Simulation summary

With PET-OMat-S (machine-learned potential), we obtain for InLaSe2 (R3m) a Voigt–Reuss–Hill shear modulus of 13.02 GPa, an isotropic Young's modulus in the Voigt–Reuss–Hill (VRH) scheme of 34.26 GPa, an elastic stiffness c11 of 54.52 GPa, an elastic stiffness c12 of 22.39 GPa, an elastic stiffness c13 of 20.54 GPa and an elastic stiffness c33 of 44.04 GPa.
Calculations on AlSc2YN4 (Pm) with SCAN yield a calculated lowest direct bandgap of 2.590 eV.
Measurements on BeO (P63mc) find a thermal conductivity of 250 W/(m K) (substrate), a thermal conductivity of 370 W/(m K) (bromellite, in the basal plane) and a thermal conductivity of 250 W/(m K) (wurtzite, ceramic). With DFT (r2SCAN), we obtain for bromellite (beryllia) a softest optical mode frequency at q = 0 (negative if unstable) of 338.3 cm⁻¹, an average lattice thermal conductivity at 300 K of 353.9 W/mK, a lattice thermal conductivity κ_⊥ (normal to c) at 300 K of 356.1 W/mK, a c-axis phonon thermal conductivity κ_ph at T = 300 K of 349.6 W/mK and an average lattice thermal conductivity of the isotopically pure crystal at 300 K of 362.1 W/mK.
With MACE-MPA-0+D3(BJ) (machine-learned potential), we obtain for Sn2Cu4Se3STe2 (P1) a mean atomic volume of 23.9 Å^3/atom.
Calculations on Ga5SbAs4 (I-4m2) with DFT (PBEsol) (remark: without LO-TO splitting) yield a maximum zone-center phonon frequency (no LO-TO splitting) of 266 cm⁻¹.
Calculations on V3HfN4 (Pmm2) with DFT (r2SCAN) yield a mean atomic volume of 9.3 Å^3/atom.
Calculations on GaInB2N4 (I-42m) with DFT (PBEsol) yield a harmonic mean of the directional hole effective masses of 0.467 mₑ, a Voigt–Reuss–Hill shear modulus of 139.9 GPa, an isotropic Young's modulus in the Voigt–Reuss–Hill (VRH) scheme of 351.2 GPa, an elastic stiffness c11 of 354.2 GPa and an elastic stiffness c12 of 169.2 GPa.
Calculations on B20 AlPt (P2_13) (+1.6% biaxial strain in the (111) plane) with SCAN yield a DOS within ~0.2 eV of E_F of 0.195 states/eV per atom.
With DFT (PBEsol), we obtain for CaNaCsH4 (I4mm) a mean atomic volume of 19.4 Å^3/atom.
With MACE-MPA-0 (machine-learned potential), we obtain for Ni3Ta8C (P422) (on the lattice of Ta8Si3C) a softest optical mode frequency at q = 0 (negative if unstable) of -141.9 cm⁻¹.
Calculations on BaCa2LaAu (P4/mmm) with r2SCAN+rVV10 yield a formation energy of -0.28 eV/atom.
Calculations on Al2In2As3Sb (R3m) (+3% uniaxial strain along [1-100]) with DFT (r2SCAN) yield an a-axis length of 4.325 Å, a length of lattice vector c of 41.61 Å, a ρ_calc of 4.751 g cm⁻³, an average nearest-neighbour interatomic distance of 2.550 Å, a shortest As–X distance (X in the first shell) of 2.450 Å and a longest As–X distance (X = first-shell neighbor) of 2.645 Å.